Calculated properties

When Mg2MnN3 (magnesium manganese nitride) in #36 is calculated with r2SCAN, the mean Bader charge (Mg) is 1.71 e, the mean Bader charge (Mn) is 1.64 e and the mean Bader charge (N) is -1.69 e.

We ran r2SCAN+U on MgScVO4 in C2/m and found that its net moment is 0.00 μB/atom.

We ran r2SCAN on NiRh2Cu6 in P-1 and found that its shear modulus is 66.4 GPa, its Young's modulus is 178 GPa, its Poisson ratio is 0.34, its density is 9.97 g/cm³, its hydrostatic bulk modulus is 189 GPa and its universal anisotropy index is 1.9.

We ran r2SCAN+rVV10 on WMo3Se2S6 in P-6m2 and found that its bulk over shear modulus is 1.43, its longitudinal sound speed is 4.23 km/s, its transverse sound speed is 2.55 km/s, its mean sound speed is 2.82 km/s, its Debye temperature is 316 K and its minimum lattice thermal conductivity is 0.74 W/(m K).

When intermetallic Y5Sc4 in #139 is calculated with r2SCAN, the permittivity at 633 nm (ε1) is -3.8 and the permittivity at 633 nm (ε2) is 16.

When Rb3NaPb2F9 (rubidium sodium lead fluoride) in #164 is calculated with r2SCAN, the resistivity times mean free path along worst axis is 818 ×10⁻¹⁶ Ω m².

We ran r2SCAN+rVV10 shifted to the HSE06 gap on C12H11NO3S2 in P-1 and found that its refractive index at 589 nm (at 52° from c) is 1.79, its refractive index at 589 nm (at 32° from a) is 2.73 and its refractive index at 589 nm (at 37° from b) is 2.93.

When CaAgScTe3 (calcium silver scandium telluride) in #11 is calculated with r2SCAN+rVV10, the bulk over shear modulus is 2.32, the longitudinal sound speed is 3.48 km/s, the transverse sound speed is 1.82 km/s, the mean sound speed is 2.04 km/s, the Debye temperature is 201 K and the minimum lattice thermal conductivity is 0.43 W/(m K).

When Ta4MoS8 in P63/mmc is calculated with r2SCAN, the bulk modulus is 100 GPa.

When C24H14F12N4O8Rh2 in #2 is calculated with HSE06, the calculated band gap is 1.46 eV.

We ran r2SCAN on intermetallic Ba8RhPd2Pt in #65 and found that its nearest neighbours (Ba–Rh) is 3.08 Å, its nearest neighbours (Ba–Pt) is 3.15 Å and its nearest neighbours (Ba–Pd) is 3.16 Å.

We ran r2SCAN on intermetallic Nb3Mo3AlSn in #146 and found that its unscreened plasma energy of free electrons is 1.94 eV, its least unscreened plasma energy over polarisations is 1.87 eV, its lowest plasmon is 20.19 eV, its sunlight absorbed by an opaque piece is 39 %, its daylight through a 10 nm film is 16 % and its width of hyperbolic range is 0.00 eV.